Simulation summary

[GGA-PBEsol] rhombohedral Ti2GaN [R3m] (remark: without LO-TO splitting): highest zone-center phonon frequency = 616 cm-1
[GGA-PBEsol] SrAgIn2Ge [I4mm] (remark: without LO-TO splitting): highest zone-center phonon frequency = 207 cm-1
[Stillinger-Weber (force field)] tetragonal ordered HgS0.25Se0.75 [P-4m2] (remark: without LO-TO splitting): highest zone-center phonon frequency = 336 cm-1
[r²SCAN] monoclinic Y2C3N6 [C2/m] (remark: without LO-TO splitting): highest zone-center phonon frequency = 2105 cm-1
[GGA-PBEsol] Na2SrS2 [P-3m1] (remark: without LO-TO splitting): highest zone-center phonon frequency = 231 cm-1
[SevenNet-l3i5 (machine-learned potential)] rhombohedral NiAl4 [R-3m] (remark: without LO-TO splitting): highest zone-center phonon frequency = 347 cm-1
[GGA-PBEsol] triclinic ordered BaGaTa0.5Nb0.5O5 [P-1] (remark: without LO-TO splitting): highest zone-center phonon frequency = 872 cm-1
[PET-MAD-S 1.6 (machine-learned potential)] monoclinic Cu2Sn2AsBiSb2 [C2] (remark: without LO-TO splitting): highest zone-center phonon frequency = 252 cm-1
[GGA-PBEsol] Sc3PdGa2 [P4/mmm] (remark: without LO-TO splitting): highest zone-center phonon frequency = 255 cm-1
[r²SCAN] tetragonal LiCuSc2Se4 [I-42m] (remark: without LO-TO splitting): highest zone-center phonon frequency = 317 cm-1
[r2SCAN+D3(BJ)-ATM] Cs2BiOF5 [I4mm] (remark: without LO-TO splitting): highest zone-center phonon frequency = 688 cm-1
[HSE] hexagonal Ti4MgC2P [P-6m2] (remark: without LO-TO splitting): highest zone-center phonon frequency = 617 cm-1
[r²SCAN] rhombohedral cesium hexafluoroiodate(V) [R-3], biaxially strained by +1% in the (10-10) plane (remark: without LO-TO splitting): highest zone-center phonon frequency = 564 cm-1
[MACE-MPA-0 (machine-learned potential)] cubic TiNiCuAl [F-43m], biaxially strained by -1% in the (001) plane (remark: without LO-TO splitting): highest zone-center phonon frequency = 290 cm-1
[GGA-PBEsol] cubic LiYPdGe [F-43m] (remark: without LO-TO splitting): highest zone-center phonon frequency = 345 cm-1
[GGA-PBEsol] orthorhombic YMoN3 [Cmcm] (remark: without LO-TO splitting): highest zone-center phonon frequency = 922 cm-1